- BiSbTe₂ (P3m1, #156), +2.4% [11̄00] uniaxial strain: PBE+D3(BJ) strain energy 2.461 meV per atom, axial stress under uniaxial loading (tensile positive) 1.009 GPa
- ZrBeSi (P6₃/mmc, #194), (112̄0)-plane biaxial strain: -3%, cell clamped out of plane: PET-MAD-S 1.6 (machine-learned potential) strain energy 28.96 meV per atom, average in-plane normal stress (+ tensile, − compressive) -11.33 GPa
- InGaSeTe (R3m), +1.5% biaxial strain in the (0001) plane: PBEsol+D3(BJ) strain energy 2.863 meV per atom, average in-plane normal stress (+ tensile, − compressive) 1.187 GPa
- Li₂MnV₃O₈ (P6₃mc, #186), under +4.5% shear between [11̄00] and [0001]: MACE-MPA-0 (machine-learned potential) strain energy 1.617 meV per atom, shearing stress 1.055 GPa
- HfNi2Si2 (I4/mmm), +1.6% biaxial strain in the (001) plane, other dimensions held: PET-OMat-S (machine-learned potential) strain energy 7.123 meV per atom, average in-plane normal stress (+ tensile, − compressive) 5.034 GPa
- Ni₂In₃ (P3̄m1, #164), (0001)-plane biaxial strain: +1%: DFT-PBE (remark: doubtful) strain energy 2.171 meV per atom
- LaBiAl₂O₆ (I4̄2m, #121), +0.75% [100] uniaxial strain: PET-OMat-S (machine-learned potential) strain energy 0.534 meV per atom, axial stress under uniaxial loading (tensile positive) 2.020 GPa
- Zr2Nb3C2N3 (I4mm), -3% biaxial strain in the (100) plane: PET-MAD-S 1.6 (machine-learned potential) strain energy 28.73 meV per atom, average in-plane normal stress (+ tensile, − compressive) -13.88 GPa
- Pb₂SnS₂Se (Imm2, #44), (001)-plane biaxial strain: +3%: DFT-r2SCAN strain energy 14.82 meV per atom, average in-plane normal stress (+ tensile, − compressive) 2.885 GPa
- 8H-ZnS, +1% [0001] uniaxial strain: SevenNet-l3i5 (machine-learned potential) strain energy 0.659 meV per atom, axial stress under uniaxial loading (tensile positive) 1.046 GPa
- AlInGa₂Sb₄ (P4̄m2, #115), (100)-plane biaxial strain: -1%: DFT-PBE strain energy 1.745 meV per atom, average in-plane normal stress (+ tensile, − compressive) -0.894 GPa
- BaCaAl7Ga (P2), -2% biaxial strain in the (010) plane: DFT-PBE strain energy 6.024 meV per atom, average in-plane normal stress (+ tensile, − compressive) -2.174 GPa
- Cu₆InSn (P4/mmm, #123), (001)-plane biaxial strain: -0.5%: DFT-PBE (remark: doubtful) strain energy 0.392 meV per atom
- rock-salt PbTe (Fm-3m), +1.2% uniaxial strain along [001]: CHGNet 0.3.0 (machine-learned potential) strain energy 0.211 meV per atom, axial stress under uniaxial loading (tensile positive) 0.168 GPa
- Ti5Te2Se2 (C2/m), -3.6% biaxial strain in the (100) plane: PET-OMAD-S (machine-learned potential) strain energy 22.88 meV per atom, average in-plane normal stress (+ tensile, − compressive) -5.793 GPa
- In₄As₃P (P4̄3m, #215), (001)-plane biaxial strain: +1.6%: PET-OMat-S (machine-learned potential) strain energy 3.291 meV per atom, average in-plane normal stress (+ tensile, − compressive) 1.126 GPa
- 3C-SiC (F4̄3m, #216), -1% [001] uniaxial strain: MEAM (force field) strain energy 1.025 meV per atom, axial stress under uniaxial loading (tensile positive) -3.160 GPa
- In₃GaSe₂S₂ (P3m1, #156), (0001)-plane biaxial strain: -4.5%: PBE+D3(BJ) strain energy 34.31 meV per atom, average in-plane normal stress (+ tensile, − compressive) -4.884 GPa
- Ga₄AsSb₃ (R3m, #160), (0001)-plane biaxial strain: +4.5%, cell clamped out of plane: DFT-PBEsol strain energy 40.13 meV per atom, average in-plane normal stress (+ tensile, − compressive) 4.854 GPa
- PbFI, sheet, -0.75% in-plane biaxial strain: DFT-PBEsol strain energy 0.921 meV per atom, average in-plane stress (tensile positive) -0.458 N/m
- Sb₂Te₃, sheet, -1.5% in-plane biaxial strain: DFT (LDA) strain energy 3.873 meV per atom, average in-plane stress (tensile positive) -1.373 N/m
- Ga₂Al₃As₅ (R3m, #160), (101̄0)-plane biaxial strain: -4.5%: PET-OMat-S (machine-learned potential) strain energy 43.06 meV per atom, average in-plane normal stress (+ tensile, − compressive) -6.684 GPa
- HgZnTe₂ (P3m1, #156), (0001)-plane biaxial strain: +1.5%: DFT (LDA) strain energy 3.696 meV per atom, average in-plane normal stress (+ tensile, − compressive) 1.267 GPa
- beta-InSe, (0001)-plane biaxial strain: +0.5%: PBE+D3(BJ) strain energy 0.256 meV per atom, average in-plane normal stress (+ tensile, − compressive) 0.361 GPa